At the DD-RSH-CAM level, CS₂ (space group Pnma) shows a calculated VBM–CBM gap of 5.90 eV.
At the N12 level, WV₂CrN₄ (space group Cmmm) shows a calculated VBM–CBM gap of 0.00 eV.
At the HSE06+D3 level, InSe (space group C2/m) (+2% uniaxial strain along [100], other dimensions held) shows a calculated VBM–CBM gap of 1.95 eV. When unstrained InSe (γ, R3m) is measured, the band gap is 1.25 eV (single crystal, 298 K, PL peak energy, exfoliated multilayer flake about 20 nm thick, photoluminescence).
At the HSE06 level, V₈W (space group I4/mmm) shows a calculated VBM–CBM gap of 0.00 eV.